baddeleyite (ZrO2), oxygen-site nitrogen next to the hydrogen interstitial, charge +1, spin 1/2, on the O site with 3 Zr at a mean 2.09 Å, about C1 symmetry, nucleus: Zr with 6 O at 2.05 to 2.23 Å and 1 N at 2.37 Å, 2.37 Å from the atom with the most spin
functional: HSE06
remark: this charge is never the stable one; the isotropic part is numerically unsure by about 3 MHz; the isotropic part lacks core polarization
principal ⁹¹Zr hyperfine value (smallest in size): -1.29 MHz
principal ⁹¹Zr hyperfine value (middle in size): -1.60 MHz
principal ⁹¹Zr hyperfine value (largest in size): -14.3 MHz